- Ru(10-15) slab with an Al(CH3) adsorbate layer, surface cell area 1.35 nm²: rev-vdW-DF2 (remark: not checked against measurements; a forced packing, past saturation) integral formation energy per adsorbate at 12.6 nm⁻², Al(s)/CH4(g)/H2(g) references -0.72 eV
- EtCp adlayer on Co/Si-terminated CoSi(100), surface cell area 1.56 nm²: r2SCAN+rVV10//rev-vdW-DF2 (remark: not checked against measurements; lies above a mixture of thinner and denser layers in rev-vdW-DF2; the slab's lower magnetic state isn't used) mean energy of formation per adsorbate from CH4(g) and H2(g) at 3.2 per nm² 7.07 eV
- W(110) slab with a (CH3)3CN adsorbate layer, surface cell area 1.78 nm²: rev-vdW-DF2 (remark: not checked against measurements) coverage-dependent average formation energy per adsorbate, θ = 3.9 nm⁻², relative to CH4, NH3 and H2 in the gas phase 1.16 eV
- Rh(211) slab with a NH adsorbate layer, surface cell area 1.07 nm²: r2SCAN+rVV10//rev-vdW-DF2 (remark: the slab's lower magnetic state isn't used) mean energy of formation per adsorbate from NH3(g) and H2(g) at 0.9 per nm² -0.25 eV, mean energy of formation per adsorbate from NH3(g) and H2(g) at 3.7 per nm² -0.20 eV, mean energy of formation per adsorbate from NH3(g) and H2(g) at 5.6 per nm² -0.14 eV, mean energy of formation per adsorbate from NH3(g) and H2(g) at 7.5 per nm² 0.02 eV, mean energy of formation per adsorbate from NH3(g) and H2(g) at 9.4 per nm² 0.17 eV, mean energy of formation per adsorbate from NH3(g) and H2(g) at 11.2 per nm² 0.30 eV
- Ir(111) slab with a C2H5 adsorbate layer, surface cell area 1.03 nm²: r2SCAN+rVV10//rev-vdW-DF2 (remark: a forced packing, past saturation) mean energy of formation per adsorbate from CH4(g) and H2(g) at 9.7 per nm² 1.98 eV
- layer of adsorbed CH3C(NCH3)2 on the Al/Sc-terminated Al3Sc(111) slab, 2.03 nm² cell, Me-amd: N,N'-dimethylacetamidinate: optB88-vdW//rev-vdW-DF2 (remark: not checked against measurements) coverage-dependent average formation energy per adsorbate, θ = 0.5 nm⁻², relative to CH4, NH3 and H2 in the gas phase 2.53 eV, coverage-dependent average formation energy per adsorbate, θ = 1.0 nm⁻², relative to CH4, NH3 and H2 in the gas phase 2.52 eV, coverage-dependent average formation energy per adsorbate, θ = 1.5 nm⁻², relative to CH4, NH3 and H2 in the gas phase 2.49 eV, coverage-dependent average formation energy per adsorbate, θ = 2.0 nm⁻², relative to CH4, NH3 and H2 in the gas phase 2.52 eV, coverage-dependent average formation energy per adsorbate, θ = 2.5 nm⁻², relative to CH4, NH3 and H2 in the gas phase 2.64 eV, coverage-dependent average formation energy per adsorbate, θ = 3.0 nm⁻², relative to CH4, NH3 and H2 in the gas phase 2.70 eV
- SiH adsorbate layer on Si-terminated IrSi(011), indexed with b < a < c, surface cell area 1.57 nm²: r2SCAN+rVV10//rev-vdW-DF2 (remark: not checked against measurements) mean energy of formation per adsorbate from SiH4(g) and H2(g) at 0.6 per nm² -1.03 eV, mean energy of formation per adsorbate from SiH4(g) and H2(g) at 2.5 per nm² -1.39 eV, mean energy of formation per adsorbate from SiH4(g) and H2(g) at 5.7 per nm² -1.20 eV, mean energy of formation per adsorbate from SiH4(g) and H2(g) at 6.4 per nm² -1.11 eV, mean energy of formation per adsorbate from SiH4(g) and H2(g) at 7.6 per nm² -0.95 eV, mean energy of formation per adsorbate from SiH4(g) and H2(g) at 12.7 per nm² -0.52 eV
- an adlayer of OH on Al-terminated Al3Ti(110), 1.4 nm² cell: optB88-vdW//rev-vdW-DF2 (remark: not checked against measurements) mean energy of formation per adsorbate from H2O(g) and H2(g) at 0.7 per nm² -1.36 eV